r²SCAN on r²SCAN+rVV10 geometries gives the reaction Se-Se + HBr → Se-Br + H-Se of one molecule with one Se-Se bond in GeSe₂ glass (at the bond with the lowest transition state found) (remark: barely checked against measurements; a learned potential made the glass; probably about 0.2 eV too low, to judge by coupled cluster on molecules) an activation barrier ΔE‡ referenced to the molecule's most stable precursor state at the bond of 1.13 eV.
r²SCAN predicts that a Zn atom (bonded to 4 O; to 5 O without the defect; 3.73 Å from the defect) at an O vacancy with one H 2.5 Å away (charge -1; as H on metal; the missing O was bonded to 4 In; the metals nearest to the vacant site are In at 1.9 Å, In at 2.0 Å, In at 2.5 Å, In at 2.7 Å and Ga at 3.6 Å) in InGaZnO₄ in a low-density amorphous state at 5.53 g/cm³ (remark: not checked against measurements; a learned potential made the glass; metals trap two of the electrons, and in HSE06 such forms are almost never as stable as charge +1; includes a lasting rearrangement of the glass; without the cell's charged background, about 0.2 eV higher per unit of positive charge; with the core hole its sign may differ) has an initial-state zinc 1s core-electron binding energy minus its mean value in the film without defects of -0.41 eV and an initial-state ΔBE(Zn 1s) vs. the same atom without the defect of -0.02 eV.
optB86b-vdW on r²SCAN geometries predicts that substitutional indium on the platinum site in PtAl₂ (Fm3̄m) (rich limits set by the pure elements or spontaneous vacancies, ignoring other compounds) (remark: not checked against measurements) has an In impurity formation energy in the Pt-rich limit, referenced to bulk In of 3.13 eV and an In impurity formation energy in the Al-rich limit, referenced to bulk In of 0.48 eV.
r²SCAN+rVV10//rev-vdW-DF2 predicts that an adlayer of CHC on the Al-terminated (110) facet of ZrAl₃ in the D0₂₃ structure (1.47 nm² cell) (remark: not checked against measurements; the surface itself rearranges) has an average formation energy per adsorbate at a coverage of 5.4 nm⁻², relative to gas-phase CH₄ and H₂ of 3.31 eV, an average formation energy per adsorbate at a coverage of 6.8 nm⁻², relative to gas-phase CH₄ and H₂ of 3.40 eV, an average formation energy per adsorbate at a coverage of 8.2 nm⁻², relative to gas-phase CH₄ and H₂ of 3.55 eV and an average formation energy per adsorbate at a coverage of 11.6 nm⁻², relative to gas-phase CH₄ and H₂ of 3.76 eV.
LDA on r²SCAN+rVV10 geometries predicts that an unsupported 6-cation-layer Hf₀.₅Zr₀.₅O₂ (001) slab cleaved from the monoclinic P21/c phase (Hf and Zr in alternate planes, with 3 H2O taken up on each face per 27 Å² cell) (remark: not checked against measurements; some molecules are loosely bound and turn easily; sensitive to the arrangement of H) has an absolute electrostatic potential energy difference between the vacuum regions on either side of the slab of 1.18 eV.
ωB97M-V//ωB97X-D3(BJ) gives the gas-phase ligand-exchange reaction PtH(CH₃)(CO)₂ + SiH₄ → PtH₂(CO)₂ + SiH₃CH₃ (remark: not checked against measurements) a ΔH of reaction at 298 K of -51.5 kJ/mol, a Gibbs free energy of reaction at 100 °C and 1 bar of -54.9 kJ/mol, a Gibbs free energy of reaction at 200 °C and 1 bar of -56.3 kJ/mol, a Gibbs free energy of reaction at 300 °C and 1 bar of -57.9 kJ/mol and a Gibbs free energy of reaction at 400 °C and 1 bar of -59.6 kJ/mol.
optB88-vdW//rev-vdW-DF2 predicts that the reaction Mo(N(CH3)2)3* → Mo(N(CH3)2)2* + N(CH3)2* on Si-terminated Mo5Si3(110) (remark: this method puts whole depositions too far uphill) has a surface reaction energy ΔE, each adsorbate in its own cell of -1.21 eV.
transition-state theory with Eckart tunneling on ωB97M-V//ωB97X-D3(BJ) (ωB97X-V for some structures) predicts that the gas-phase reaction MoO2(acac)2 + cyclo[NHSiH2NHSiH2] → MoO2(cyclo[NSiH2NHSiH2])(acac) + Hacac (second reactant: a molecular model of a silazane ring of two Si; surface modeled: silicon nitride; Hacac: acetylacetone (enol), acac: acetylacetonate) (remark: not checked against measurements; a structure keeps a stray imaginary mode) has a log₁₀[k_∞(100 °C)/(cm³ molec⁻¹ s⁻¹)] of -17.2, a log₁₀[k_∞(200 °C)/(cm³ molec⁻¹ s⁻¹)] of -16.9, a log₁₀[k_∞(300 °C)/(cm³ molec⁻¹ s⁻¹)] of -16.6 and a log₁₀[k_∞(400 °C)/(cm³ molec⁻¹ s⁻¹)] of -16.4.
ωB97X-D3(BJ) predicts that the gas-phase ligand-exchange reaction WOF₄ + GeH₄ → WH(O)F₃ + GeH₃F has a molar reaction entropy Δ_rS at T = 298 K and p = 1 bar of 30.0 J/(mol K) and a zero-point energy correction to the reaction enthalpy of 2.8 kJ/mol.
harmonic transition-state theory on r²SCAN+rVV10//rev-vdW-DF2 gives the reaction IrCp(CO)2* → Ir(CO)2* + (Cp)* on Ir(211) precovered with 7.7 CO per nm² (1.82 nm² cell) (remark: the same calculation in rev-vdW-DF2 missed its lab check on clean surfaces' barriers; the saddle has no imaginary mode on a rigid slab; may be too fast, as any rise to the separated fragments isn't counted) a log10 of the reactive sticking probability at 300 °C, assuming no blocking by the layer of 0.0.
transition-state theory on rev-vdW-DF2//r²SCAN+rVV10 gives the etch step *OH + *OH → *O + H2O(g) (H2O forming from OH and a neighbouring OH; once the site has reacted with 2 HCl) on (001)-oriented tetragonal SrTiO₃ with a clean TiO₂-terminated surface (1.21 nm² cell) (remark: not checked against measurements; the initial surface may have a lower form; the products lie above the transition state) a lg(k/s⁻¹) for passage over the barrier at 25 °C of 1.2, a lg(k/s⁻¹) for passage over the barrier at 250 °C of 6.2 and a lg(k/s⁻¹) for passage over the barrier at 600 °C of 8.8.
RPBE//rev-vdW-DF2 predicts that the reaction Hf(N(CH3)2)3Cp(g) + 13/2 SiH2I2(g) → HfSi(s) + SiI4(g) + 4 C2H4(g) + 9/2 SiI2(g) + 3 HCN(g) + 17/2 H2(g) (remark: this method missed its lab check, putting depositions too far uphill) has a reaction energy from total electronic energies of 11.86 eV, a reaction Gibbs energy at 200 °C with all gaseous species at partial pressures of 1 bar of 1.63 eV, a reaction Gibbs energy at 300 °C with all gaseous species at partial pressures of 1 bar of -0.24 eV and a reaction Gibbs energy at 400 °C with all gaseous species at partial pressures of 1 bar of -2.10 eV.
r²SCAN predicts that Ge_C at the extrinsic Frank partial in C (Fd3̄m) (Burgers vector 1/3⟨111⟩, line along ⟨110⟩, fault plane (111), core structure: 5/7 ring, with every atom fourfold, one defect per 10.1 Å of line) has a shortest bond length of Ge at the dislocation core in the 0 charge state of 1.81 Å, a q_Löwdin(Ge) at the dislocation core, defect charge q = 0 of 0.97 e, a core-centre distance of the minimum-energy site, charge 0 of 2.1 Å and a ΔV/V (Voronoi) of its most favorable site in the clean core (q = 0) of 18.4 %.
r²SCAN gives SnO₂ (tetragonal, P42/mnm) with 1.04% Br occupancy of the O site (5.7×10²⁰ cm⁻³) (periodic array of neutral dopants, at the undoped r2SCAN lattice, site symmetry mm2, no spin-orbit coupling) (remark: the same calculation in HSE06 missed its lab check; another form is close in energy, and other methods may prefer it) a calculated Δ(E_C − E_V) of the pristine host with the same density n of jellium-compensated electrons of -0.003 eV, a shift of the absorption edge to higher energy in the dopant-free host with the same number of extra electrons in jellium of 1.026 eV, a m*_e,opt of the undoped host at matched carrier density with jellium compensation of 0.344 m_e and an intraband plasma frequency of the pure host at equal electron doping with a homogeneous neutralizing background of 1.52 eV.
ωB97X-D3(BJ) gives the reactant complex of the gas-phase protolysis Ir(hfac)(CO)2 + N2H4 → Ir(NH2NH)(CO)2 + Hhfac (singlet; Hhfac: hexafluoroacetylacetone (enol), hfac: hexafluoroacetylacetonate) a H–O distance (bond formed in the reaction) of 2.32 Å and a Mayer bond order of the H–O bond formed in the reaction of 0.00.
RPBE//rev-vdW-DF2 predicts that SiH₂Cl on Si-terminated tetragonal WSi₂(112) with 8.0 preadsorbed Cl atoms per nm² (1.24 nm² cell) (remark: the same calculation in rev-vdW-DF2 missed its lab check on clean surfaces; the surface itself rearranges; the layer rearranges into a higher form than its reference, and a lower one may exist; the layer has a lower arrangement that the search missed; may include a further rebuilding of the surface) has a formation energy taking SiH₄(g), HCl(g) and H₂(g) as reference states of 0.09 eV and an adsorption energy relative to that on the clean surface (positive = destabilized) of 1.29 eV.